Y$_4$CNS$_2$ (space group P2/m, No. 10) by PBEsol -> DOS near E$_F$ (about ±0.4 eV) 0.224 states/eV per atom
Sr4Cu4Sc3AlN4 (space group I4mm) by r²SCAN+D3(BJ)-ATM+SOC -> DOS near E$_F$ (about ±0.4 eV) 0.272 states/eV per atom
AlB$_2$ (space group P6/mmm, No. 191) by vdW-DF-cx -> DOS near E$_F$ (about ±0.4 eV) 0.125 states/eV per atom
Sr$_2$Ca$_2$Au (space group C2/m, No. 12) by vdW-DF-C09 -> DOS near E$_F$ (about ±0.4 eV) 0.926 states/eV per atom
LaAl2Si2 (space group P-3m1) by PBEsol -> DOS near E$_F$ (about ±0.4 eV) 0.351 states/eV per atom
CaCu$_2$As$_2$ (space group Cmme, No. 67), zinc at the copper position (5-fold site), 1 in 12 by r2SCAN -> DOS near E$_F$ (about ±0.4 eV) 0.263 states/eV per atom
Nb$_3$In (space group Pm$\bar{3}$n, No. 223), gold at the niobium position, 1 in 24 by HISS -> DOS near E$_F$ (about ±0.4 eV) 0.723 states/eV per atom
PtPd$_6$Ag (space group P4/mmm, No. 123) by PBEsol -> DOS near E$_F$ (about ±0.4 eV) 1.469 states/eV per atom
FeRh2Al3 (space group P4/mmm) by r2SCAN -> DOS near E$_F$ (about ±0.4 eV) 0.459 states/eV per atom
Sr2PdNi3As4 (space group P-4m2), neutral Ni vacancy (4-fold site), 30-atom cell by HISS -> DOS near E$_F$ (about ±0.4 eV) 0.399 states/eV per atom
A15 Mo$_3$Si (space group Pm$\bar{3}$n, No. 223), antimony at the silicon position, 1 in 8 by r2SCAN -> DOS near E$_F$ (about ±0.4 eV) 0.475 states/eV per atom
YMn₂Pd₉ (space group P4/mmm), substitutional vanadium on the Mn site, 1 in 4 by PBEsol (remark: not the ground state) -> DOS near E$_F$ (about ±0.4 eV) 0.769 states/eV per atom, spin polarization near the Fermi level 9.05 %, total spin moment m$_s$ of the cell 12.19 μ_B, maximum atom-resolved spin moment 3.916 μ_B